First-principles data

crystal	symmetry	theory	result
intermetallic Zr3Ru2IrGa3	P-62m	r2SCAN meta-GGA	zirconium 4d density of states at the Fermi energy per eV per zirconium atom 0.67; ruthenium 4d density of states at the Fermi energy per eV per ruthenium atom 0.63; iridium 5d density of states at the Fermi energy per eV per iridium atom 0.56; gallium 4s density of states at the Fermi energy per eV per gallium atom 0.027; gallium 4p density of states at the Fermi energy per eV per gallium atom 0.43
intermetallic Co5Ir2	C2/m	r2SCAN meta-GGA	cobalt 3d density of states at the Fermi energy per eV per cobalt atom 0.75; iridium 5d density of states at the Fermi energy per eV per iridium atom 0.53
intermetallic MgRhPt2	P4/mmm	r2SCAN meta-GGA	rhodium 4d density of states at the Fermi energy per eV per rhodium atom 0.93; platinum 5d density of states at the Fermi energy per eV per platinum atom 0.55
Ta2GeB	P63/mmc	r2SCAN meta-GGA	tantalum 5d density of states at the Fermi energy per eV per tantalum atom 0.64; germanium 4s density of states at the Fermi energy per eV per germanium atom 0.010; germanium 4p density of states at the Fermi energy per eV per germanium atom 0.30; boron 2p density of states at the Fermi energy per eV per boron atom 0.072